First-principles data

According to DFT-r2SCAN, Ba2CuZnO2Se2 in P3m1 has a nearest neighbours (Cu–O) of 1.89 Å, a nearest neighbours (Zn–O) of 1.89 Å, a nearest neighbours (Cu–Se) of 2.50 Å, a nearest neighbours (Ba–O) of 2.53 Å and a nearest neighbours (Zn–Se) of 2.55 Å. According to DFT-r2SCAN, CsPuIrO6 in C2/m has a nearest neighbours (Ir–O) of 1.88 Å, a nearest neighbours (Pu–O) of 1.97 Å and a nearest neighbours (Cs–O) of 3.26 Å. According to DFT-r2SCAN, MgPtAuIn in P4mm has a nearest neighbours (Mg–Pt) of 2.78 Å, a nearest neighbours (Mg–Au) of 2.82 Å and a nearest neighbours (Pt–In) of 2.82 Å. According to r2SCAN+rVV10, Rb2InBr5 in I4mm has a nearest neighbours (In–Br) of 2.51 Å and a nearest neighbours (Rb–Br) of 3.65 Å. At the DFT-r2SCAN level, Hf2TiRh in P4/mmm shows a nearest neighbours (Hf–Rh) of 2.84 Å and a nearest neighbours (Hf–Ti) of 2.93 Å. At the DFT-r2SCAN level, YIr2B in P6_222 shows a nearest neighbours (Ir–B) of 2.09 Å and a nearest neighbours (Y–B) of 2.97 Å. According to r2SCAN+rVV10, SrSnOSe in Pnma has a nearest neighbours (Sn–O) of 2.02 Å, a nearest neighbours (Sr–O) of 2.45 Å and a nearest neighbours (Sn–Se) of 2.76 Å. According to DFT-r2SCAN, LaNiZn in Pnma has a nearest neighbours (Ni–Zn) of 2.56 Å and a nearest neighbours (La–Ni) of 2.83 Å. According to r2SCAN+rVV10, BaAg2SnTeSe3 in P1 has a nearest neighbours (Sn–Se) of 2.54 Å, a nearest neighbours (Ag–Se) of 2.55 Å, a nearest neighbours (Ag–Te) of 2.69 Å and a nearest neighbours (Ba–Se) of 3.42 Å. According to DFT-r2SCAN, YPtIn4 in Cmcm has a nearest neighbours (Pt–In) of 2.72 Å, a nearest neighbours (In–In) of 2.99 Å and a nearest neighbours (Y–In) of 3.14 Å. At the DFT-r2SCAN level, Mg5NiCu4 in P4/mmm shows a nearest neighbours (Mg–Ni) of 2.64 Å and a nearest neighbours (Mg–Cu) of 2.69 Å. According to r2SCAN+rVV10, SnSb3As in Cc has a nearest neighbours (Sb–As) of 2.66 Å, a nearest neighbours (Sn–As) of 2.68 Å and a nearest neighbours (Sn–Sb) of 2.87 Å. At the DFT-r2SCAN level, La3Rh2Pt7 in R-3m shows a nearest neighbours (Rh–Pt) of 2.66 Å, a nearest neighbours (Pt–Pt) of 2.70 Å, a nearest neighbours (La–Pt) of 3.12 Å and a nearest neighbours (La–Rh) of 3.14 Å. At the DFT-r2SCAN level, FePd12Sn3 in P4/mmm shows a nearest neighbours (Fe–Pd) of 2.72 Å, a nearest neighbours (Pd–Pd) of 2.72 Å and a nearest neighbours (Pd–Sn) of 2.81 Å. At the DFT-r2SCAN level, ScNi6Ge4 in P-6m2 shows a nearest neighbours (Ni–Ge) of 2.29 Å and a nearest neighbours (Sc–Ge) of 2.85 Å. According to DFT-r2SCAN, BaSr3Pu2N6 in C2/m has a nearest neighbours (Pu–N) of 2.01 Å, a nearest neighbours (Sr–N) of 2.42 Å and a nearest neighbours (Ba–N) of 2.68 Å. At the r2SCAN+rVV10 level, KScIn2Br6 in R-3 shows a nearest neighbours (Sc–Br) of 2.64 Å, a nearest neighbours (K–Br) of 3.20 Å and a nearest neighbours (In–Br) of 3.22 Å. At the DFT-r2SCAN level, CaSc2Cu3 in P4/mmm shows a nearest neighbours (Sc–Cu) of 2.72 Å and a nearest neighbours (Ca–Cu) of 3.12 Å. According to DFT-r2SCAN, PdSn5As4 in I4/mmm has a nearest neighbours (Pd–Sn) of 2.73 Å and a nearest neighbours (Sn–As) of 2.79 Å. At the DFT-r2SCAN level, LaPdHg in P-62m shows a nearest neighbours (Pd–Hg) of 2.86 Å and a nearest neighbours (La–Pd) of 3.13 Å. According to r2SCAN+rVV10, C9H11N3O4 in P21 has a nearest neighbours (H–N) of 1.01 Å, a nearest neighbours (H–O) of 1.04 Å, a nearest neighbours (C–H) of 1.08 Å, a nearest neighbours (C–O) of 1.23 Å and a nearest neighbours (C–N) of 1.34 Å. At the r2SCAN+rVV10 level, BaSb2Se4 in Cmcm shows a nearest neighbours (Sb–Se) of 2.76 Å and a nearest neighbours (Ba–Se) of 3.17 Å. According to r2SCAN+rVV10, CeEuAgTe2Se in Cmcm has a nearest neighbours (Ag–Se) of 2.69 Å, a nearest neighbours (Ag–Te) of 2.78 Å, a nearest neighbours (Ce–Se) of 3.02 Å and a nearest neighbours (Eu–Se) of 3.09 Å. At the DFT-r2SCAN level, Mg2HfZn6 in Immm shows a nearest neighbours (Zn–Zn) of 2.57 Å, a nearest neighbours (Mg–Zn) of 2.75 Å and a nearest neighbours (Hf–Zn) of 2.87 Å. At the DFT-r2SCAN level, Sc2CoNi in P4/mmm shows a nearest neighbours (Sc–Co) of 2.73 Å and a nearest neighbours (Sc–Ni) of 2.73 Å. According to DFT-r2SCAN, Ca9Mn2N8 in Cm has a nearest neighbours (Mn–N) of 1.64 Å and a nearest neighbours (Ca–N) of 2.29 Å. According to DFT-r2SCAN, YNiCu2 in R3m has a nearest neighbours (Ni–Cu) of 2.38 Å, a nearest neighbours (Cu–Cu) of 2.43 Å and a nearest neighbours (Y–Cu) of 2.74 Å. According to DFT-r2SCAN, Tm2Fe2Si2C in C2/m has a nearest neighbours (Fe–C) of 1.78 Å, a nearest neighbours (Fe–Si) of 2.28 Å and a nearest neighbours (Tm–C) of 2.53 Å. At the DFT-r2SCAN level, CaLaIrCu in Amm2 shows a nearest neighbours (Ir–Cu) of 2.58 Å, a nearest neighbours (La–Ir) of 2.99 Å and a nearest neighbours (Ca–Cu) of 3.02 Å. At the DFT-r2SCAN level, MgCoSn3 in C2/m shows a nearest neighbours (Co–Sn) of 2.49 Å and a nearest neighbours (Mg–Co) of 2.60 Å. At the DFT-r2SCAN level, Sc8As3PSe3 in R-3m shows a nearest neighbours (Sc–P) of 2.61 Å, a nearest neighbours (Sc–As) of 2.66 Å and a nearest neighbours (Sc–Se) of 2.75 Å. According to r2SCAN+U+rVV10, Mn5O9F in P1 has a nearest neighbours (Mn–O) of 1.84 Å and a nearest neighbours (Mn–F) of 1.98 Å.